Q: What does LAK ΔSCF on r2SCAN geometries give for a Ga atom (neighbours O at 1.86, 1.87, 1.92 and 1.93 Å; nearest metal Zn at 2.98 Å; 2.33 Å from the defect) at an O vacancy (charge +2; the missing O was bonded to 2 Ga and 1 Zn; nearest metals Ga at 2.3 Å, Zn at 2.6 Å, Ga at 3.0 Å, Ga at 3.4 Å and Zn at 3.4 Å) in amorphous InGaZnO4 (remark: not checked against measurements; a learned potential made the glass; without the cell's charged background, about 0.2 eV higher per unit of positive charge)?
A: The Ga 2p binding energy relative to the average for gallium in the defect-free film is 0.71 eV.